- KTlZn2P2 [P-3m1]: PET-OMat-S (machine-learned potential) lowest optical phonon at the zone centre (negative if imaginary) 40.10 cm⁻¹
- Mn2Fe3Pt5 [P4/mmm]: AM05 (remark: not the ground state) density of states within about 0.2 eV of the Fermi level 0.779 states/eV per atom, spin polarisation near the Fermi level -25.70 %, largest spin moment on one atom 3.538 μB
- Hf4Ru5Ga [P4/mmm]: MACE-MPA-0 (machine-learned potential) lowest optical phonon at the zone centre (negative if imaginary) 48.76 cm⁻¹
- CsScTe2 [Ama2]: r2SCANh calculated smallest direct gap 2.492 eV
- Ca6Mg2N [Fm-3m]: PET-OMat-S (machine-learned potential) volume 31 Å³/atom
- La2Cu2Au3 [C2/m], at 3 GPa: PET-OMAD-S (machine-learned potential) volume 20 Å³/atom
- B2 nickel titanium: RPA@r2SCAN energy relative to the P4/nmm structure -75.70 meV/atom
- MgCd2Hg2Te5 [I-4m2], +1% uniaxial strain along [001]: PET-MAD-S 1.6 (machine-learned potential) energy relative to the unstrained cell 0.200 meV/atom, uniaxial stress, positive in tension 0.189 GPa
- Mn2Ag5Ga [P2/m]: MS0 density of states within about 0.4 eV of the Fermi level 0.408 states/eV per atom, largest spin moment on one atom 4.170 μB
- Ga2BN3 [Imm2], under 2.5 GPa pressure: GAM hole mass (harmonic mean over directions) 0.479 m_e
- Zn2Sc2S2Se3 [P-3m1]: rev-vdW-DF2 volume 24 Å³/atom
- TiPt2S3Se3 [Cm]: rev-vdW-DF2 mean distance from the Ti site to its 6 nearest neighbours 2.494 Å
- La3NOS2 [C2/m]: TPSS (remark: doubtful: it includes the strain energy of another functional's geometry) energy of formation -2.4 eV/atom
- YZrGe [I4/mmm]: HSE06 density of states within about 0.2 eV of the Fermi level 0.820 states/eV per atom
- Co2NiCu3Sn2 [Pm]: PBEsol lattice constant a 4.634 Å, lattice constant b 4.223 Å, lattice constant c 5.315 Å, density 9.651 g/cm³, mean distance to the nearest neighbour 2.548 Å, β of the conventional cell 90.44 °
- Mg2CuScSe4 [I-4], under 6 GPa pressure: HSE06 calculated band gap 3.2 eV
- Ni2MoTe6 [C2/m]: PBEsol+DMFT (remark: not the ground state) largest instantaneous moment of a d shell 2.314 μB
- Au3PSe4 [Pmn21]: PET-OMAD-S (machine-learned potential) shear modulus (Hill average) 11.48 GPa, Young's modulus (Hill average) 31.54 GPa, Poisson's ratio (Hill average) 0.373, longitudinal speed of sound in a polycrystal 2.607 km/s, transverse speed of sound in a polycrystal 1.172 km/s, elastic Debye temperature 137.8 K
- Fe3B2 [P4/mbm], under 6 GPa pressure: PBEsol+DMFT calculated band gap 0.0 eV
- BaY2FeO6 [R-3]: PBEsol (remark: doubtful) volume 14 Å³/atom
- Y3ZnN [P4/mmm]: PBEsol elastic constant C33 123.5 GPa, elastic constant C44 61.18 GPa, Poisson's ratio (Hill average) 0.271, longitudinal speed of sound in a polycrystal 5.012 km/s, transverse speed of sound in a polycrystal 2.809 km/s, elastic Debye temperature 341.9 K
- InTlCl6 [R-3]: LDA (remark: doubtful) hole mass (harmonic mean over directions) 1.098 m_e
- TiPd6Ge6 [P6/mmm]: HISS density of states within about 0.4 eV of the Fermi level 0.289 states/eV per atom, spin polarisation near the Fermi level 10.99 %, largest spin moment on one atom 1.506 μB
- In2Cu2Hf2Se5S [Pm]: SOGGA calculated smallest direct gap 0.289 eV
- AgSc4AlSe8 [P-42m]: r²SCAN energy of formation -1.4 eV/atom
- MgMnMo2O8 [P2], ε_biax = -0.5% in the (010) plane: mTASK largest spin moment on one atom 4.600 μB
- TiFe2Al [Fm-3m]: LDA density of states within about 0.2 eV of the Fermi level 0.968 states/eV per atom, mean Fermi velocity 2.249 10⁵ m/s, spin polarisation near the Fermi level -55.35 %, largest spin moment on one atom 0.500 μB
- FeRuGa [Cm]: HSE06 (remark: not the ground state) calculated band gap 0.0 eV
- Ba3Au2Zn2P4 [P-3m1], ε_biax = -1% in the (0001) plane: optPBE-vdW calculated band gap 0.0 eV
- Ga4AlN2As3 [R3m]: r²SCAN volume 18 Å³/atom
- RhGa2Al6 [P-62m]: mBEEF energy of formation -0.3 eV/atom
- Ta6W [C2/m]: SevenNet-l3i5 (machine-learned potential) (remark: without LO-TO splitting) top optical phonon 157 cm-1